DFT results

Task: estimate the r2SCAN result for zincblende gallium arsenide in F-43m, cubic (+0.75% shear strain between [110] and [001]).
Answer: strain-induced change in total energy 0.230 meV per atom and shear stress σs 0.448 GPa

Q: What does GFN1-xTB (tight binding) give for Zr3S2Se4 in P-3m1, trigonal (-2% biaxial strain in the (0001) plane) (remark: doubtful: it relaxed to a cell whose proportions differ from the given one's by over 8%)?
A: The strain-induced change in total energy is 6.038 meV per atom and the mean in-plane stress σ∥ (positive = tensile) is -2.127 GPa.

Task: estimate the r2SCAN result for AcSCl in F-43m, cubic (+1% biaxial strain in the (111) plane, other dimensions held).
Answer: strain-induced change in total energy 2.301 meV per atom and mean in-plane stress σ∥ (positive = tensile) 1.229 GPa

Q: What does r2SCAN give for In2Ga2As3Sb in P3m1, trigonal (-1.6% uniaxial strain along [1-100])?
A: The strain-induced change in total energy is 1.603 meV per atom and the σ (uniaxial, tension positive) is -1.257 GPa.

Q: What does rVV10 give for 2H-chromium disulfide (+1.8% shear strain between [11-20] and [0001])?
A: The strain-induced change in total energy is 0.126 meV per atom and the shear stress σs is 0.133 GPa.

Q: What does TM give for BaSrCa2P2O in I4mm, tetragonal (+0.5% uniaxial strain along [001])?
A: The strain-induced change in total energy is 0.132 meV per atom and the σ (uniaxial, tension positive) is 0.462 GPa.

Task: estimate the MACE-MPA-0 (machine-learned potential) result for lanthanum diselenide in Immm, orthorhombic (+2.25% biaxial strain in the (010) plane, other dimensions held).
Answer: strain-induced change in total energy 7.169 meV per atom and mean in-plane stress σ∥ (positive = tensile) 1.634 GPa

Task: estimate the LDA result for Mg2LaHgP3 in P63/mmc, hexagonal (+2.4% uniaxial strain along [11-20], other dimensions held).
Answer: strain-induced change in total energy 4.557 meV per atom and σ (uniaxial, tension positive) 2.847 GPa

Q: What does PBEsol give for MgGaAlSeS2Te in P1, triclinic (-0.8% biaxial strain in the (001) plane)?
A: The strain-induced change in total energy is 0.411 meV per atom and the mean in-plane stress σ∥ (positive = tensile) is -0.335 GPa.

Q: What does AM05 give for PbSnSeS in Pmm2, orthorhombic (+2% biaxial strain in the (100) plane)?
A: The strain-induced change in total energy is 5.482 meV per atom and the mean in-plane stress σ∥ (positive = tensile) is 1.632 GPa.

Q: What does r2SCAN give for Pb4SnTe5 in R-3m, rhombohedral (-1% biaxial strain in the (0001) plane)?
A: The strain-induced change in total energy is 1.391 meV per atom and the mean in-plane stress σ∥ (positive = tensile) is -0.654 GPa.

Q: What does r2SCAN+rVV10+SOC give for Tl2Pb2S3 in C2/m, monoclinic (+1% biaxial strain in the (001) plane)?
A: The strain-induced change in total energy is 1.111 meV per atom and the mean in-plane stress σ∥ (positive = tensile) is 0.667 GPa.

Task: estimate the SevenNet-l3i5+D3(BJ) (machine-learned potential) result for InGaS2 in R3m, rhombohedral (-3% biaxial strain in the (0001) plane, other dimensions held).
Answer: strain-induced change in total energy 17.88 meV per atom and mean in-plane stress σ∥ (positive = tensile) -4.385 GPa

Q: What does PBEsol give for Cu2CoCrO4 in C2/m, monoclinic (-2.4% biaxial strain in the (001) plane) (remark: doubtful)?
A: The strain-induced change in total energy is 9.224 meV per atom.

Task: estimate the SevenNet-l3i5 (machine-learned potential) result for β-gallium oxide (-2% biaxial strain in the (001) plane).
Answer: strain-induced change in total energy 8.610 meV per atom and mean in-plane stress σ∥ (positive = tensile) -6.291 GPa

Q: What does PBEsol give for Cs2SeCl4Br2 in I4/mmm, tetragonal (+3% biaxial strain in the (001) plane)?
A: The strain-induced change in total energy is 2.989 meV per atom and the mean in-plane stress σ∥ (positive = tensile) is 0.481 GPa.

Task: estimate the PET-OMat-S+D3(BJ) (machine-learned potential) result for Mg4SeTe3 in I-42m, tetragonal (+1.6% biaxial strain in the (001) plane).
Answer: strain-induced change in total energy 1.345 meV per atom and mean in-plane stress σ∥ (positive = tensile) 0.435 GPa

Task: estimate the PET-MAD-S 1.6+D3(BJ) (machine-learned potential) result for BeO in I4/m (+1.5% biaxial strain in the (001) plane).
Answer: strain-induced change in total energy 4.353 meV per atom and mean in-plane stress σ∥ (positive = tensile) 5.826 GPa

Q: What does PET-MAD-S 1.6+D3(BJ) (machine-learned potential) give for GaAl2P3 in I-4m2 (+1% biaxial strain in the (001) plane)?
A: The strain-induced change in total energy is 1.560 meV per atom and the mean in-plane stress σ∥ (positive = tensile) is 1.222 GPa.

Q: What does PBEsol give for AgGaSe2 in P-4m2 (+2.4% uniaxial strain along [110])?
A: The strain-induced change in total energy is 1.199 meV per atom and the σ (uniaxial, tension positive) is 0.718 GPa.

Q: What does PBEsol give for Al3As2Sb in I-4m2 (+1.5% biaxial strain in the (110) plane)?
A: The strain-induced change in total energy is 3.269 meV per atom and the mean in-plane stress σ∥ (positive = tensile) is 1.394 GPa.

Task: estimate the PBEsol result for lime (calcium oxide) (+5.4% shear strain between [110] and [001]).
Answer: strain-induced change in total energy 9.535 meV per atom and shear stress σs 4.180 GPa

Task: estimate the PET-OMAD-S+D3(BJ) (machine-learned potential) result for Mg2Al2Te4Se in P-3m1, trigonal (-1% uniaxial strain along [1-100]).
Answer: strain-induced change in total energy 0.475 meV per atom and σ (uniaxial, tension positive) -0.551 GPa

Q: What does PBEsol give for Si3Ge7 in R3m, rhombohedral (-1% biaxial strain in the (0001) plane)?
A: The strain-induced change in total energy is 2.569 meV per atom and the mean in-plane stress σ∥ (positive = tensile) is -1.913 GPa.